{"compound": "Al2Ba3GeSi", "system": "thin film exposing the (100) face, thickness t ≈ 11 Å (ordered-cell indices)", "method": "BEEF-vdW", "D(E) averaged from about 0.2 eV below to about 0.2 eV above E_F [states/eV per atom]": 0.952}
{"compound": "BaPtTeO6", "space_group": "P312", "system": "(11-20) surface, 5.3 Å film", "method": "HISS", "remark": "doubtful: the cells may differ in a second way, such as a distortion that only some of them made, so their differences needn't come from the stated change", "EA [eV]": 5.28}
{"compound": "In2AuAgMg2Te6", "space_group": "No. 1", "method": "hybrid DFT (HSE06)", "average distance d_avg from Au to the 4 nearest atoms [angstrom]": 2.764}
{"compound": "Sc5CSe4", "space_group": "No. 87", "system": "bromine-on-selenium substitution, 1/12 substitution", "method": "DFT (r2SCAN)", "substitution energy [eV]": 1.40}
{"compound": "AgAu6", "space_group": "No. 123", "system": "zinc-on-silver substitution, 1/4 substitution", "method": "hybrid DFT (HSE06)", "remark": "doubtful: it includes the strain energy of another functional's geometry", "substitution energy [eV]": -0.47}
{"compound": "Ru3Nb2Y", "space_group": "No. 123", "system": "(1 1 0) facet, thickness t = 8.9 Å", "method": "DFT-PBEsol", "D(E) averaged from about 0.2 eV below to about 0.2 eV above E_F [states/eV per atom]": 0.730}
{"compound": "WSTe", "space_group": "No. 8", "system": "neutral vacancy on the sulfur sublattice (site 3 of 4), supercell size: 24 atoms, reference: pure elements", "method": "DFT (r2SCAN)", "remark": "doubtful: it includes the strain energy of another functional's geometry", "ΔE_f [eV]": 3.30}
{"compound": "VHfF6", "space_group": "No. 225", "system": "chlorine-on-fluorine substitution, dopant: Cl, 4.17%", "method": "optB88-vdW", "total spin moment m_s of the cell [μ_B]": 12, "largest local spin magnetic moment μ_spin [μ_B]": 2.679}
{"compound": "WLuSr2O6", "space_group": "No. 12", "method": "EV93", "D(E) averaged from about 0.4 eV below to about 0.4 eV above E_F [states/eV per atom]": 0.389}
{"compound": "B3Si", "space_group": "No. 74", "system": "platinum-on-boron substitution (site 2 of 4), 1/24 substitution", "method": "DFT-PBEsol", "substitution energy [eV]": 3.68}
{"compound": "TiHfSc4O10", "space_group": "No. 8", "system": "neutral vacancy on the oxygen sublattice (site 5 of 10), supercell size: 48 atoms, reference: pure elements", "method": "BEEF-vdW", "remark": "doubtful: it includes the strain energy of another functional's geometry", "ΔE_f [eV]": 6.62}
{"compound": "NbGeTe4", "space_group": "No. 36", "system": "ultrathin sheet, N = 2 layers", "method": "DFT (LDA)", "theoretical electronic band gap [eV]": 0.00}